{"formula": "Ac2TeS2", "sg": "P-3m1", "xc": "HSE06", "computed min. direct gap [eV]": 3.38, "computed band gap with SOC [eV]": 2.97, "computed min. direct gap (incl. SOC) [eV]": 3.21}
{"formula": "thortveitite-type scandium pyrogermanate", "xc": "GW (G₀W₀@r2SCAN)", "computed min. direct gap [eV]": 7.15, "Z_VBM": 0.78, "CBM quasiparticle weight Z": 0.83, "computed band gap with SOC [eV]": 7.15, "computed min. direct gap (incl. SOC) [eV]": 7.15}